| Compound | System | Functional | Remark | Result |
|---|---|---|---|---|
| HCl adsorbed on bare In0.5Ga0.5As(110) | coverage 0.69 per nm², intact | r²SCAN+rVV10 | the alloy is an ordered stand-in; at best metastable, as a reacted form is lower in r2SCAN+rVV10 | net atoms-in-molecules (Bader) charge on the adsorbate -0.10 e; vacuum level shift ΔE_vac due to adsorption 0.03 eV |
| CH2C(CH2)NH2/Cu(111) adsorption system | - | rev-vdW-DF2 | - | net QTAIM charge on the adsorbate -0.18 e; adsorption-induced work function change at a coverage of one adsorbate per 0.9 nm² -1.10 eV; highest harmonic vibrational frequency of the adsorbate 3483 1/cm |
| AsH3 adsorbed on amorphous SiO2 with 4.1 OH per nm² | coverage 0.69 per nm², intact | r²SCAN+rVV10 | one small patch, and a learned potential made the glass; the surface is metastable, as it has a lower form | net atoms-in-molecules (Bader) charge on the adsorbate 0.06 e; vacuum level shift ΔE_vac due to adsorption -0.03 eV |
| CCHO adsorbed on Ru(10-15) | - | rev-vdW-DF2 | - | net QTAIM charge on the adsorbate -0.95 e; adsorption-induced work function change at a coverage of one adsorbate per 1.35 nm² -0.01 eV; highest harmonic vibrational frequency of the adsorbate 3022 1/cm |
| C2H2 on clean Ir(111) | adsorbed as the whole molecule, 0.98 per square nanometre | r²SCAN+rVV10 | some Bader basins are ill defined | net atoms-in-molecules (Bader) charge on the adsorbate -0.31 e |
| SiCl2 on CO/Rh(111) at a precoverage of 7.9 CO/nm² | slab area 1.01 × 10⁻¹⁴ cm² per cell | rev-vdW-DF2 | - | net QTAIM charge on the adsorbate 0.66 e; ΔΦ_ads -0.51 eV; highest harmonic vibrational frequency of the adsorbate 588 1/cm |
| CH3CHCH on δ-Ni2Si(100), Ni-terminated, in the b < a < c axis setting | - | rev-vdW-DF2 | - | net QTAIM charge on the adsorbate -0.73 e; adsorption-induced work function change at a coverage of one adsorbate per 1.05 nm² -0.41 eV; highest harmonic vibrational frequency of the adsorbate 3020 1/cm |
| adsorbed Co(CO)3(NO) on unpassivated Ge(100) with a p(2×2) buckled-dimer reconstruction | adsorbed as the whole molecule, 0.78 per square nanometre | r²SCAN+rVV10 | - | net atoms-in-molecules (Bader) charge on the adsorbate -0.57 e; vacuum level shift ΔE_vac due to adsorption 0.29 eV |